First-principles data

## SnWTe4 (space group P-6m2, no. 187)
PBE+rVV10L results
remark: doubtful: it includes the strain energy of another functional's geometry
E_form: 0.0 eV/atom

## InAlS3 (space group P63/mmc, no. 194)
DFT (PBE) results
E_form: -0.7 eV/atom

## PtPd2NiSi4 (space group Pm, no. 6)
DFT-LDA results
E_form: -0.6 eV/atom

## rhombohedral Bi2Se3 (space group R-3m)
PBE+D3(BJ) results
E_form: -0.4 eV/atom
measured: formation enthalpy = -140.2 kJ/mol, or -0.2906 eV/atom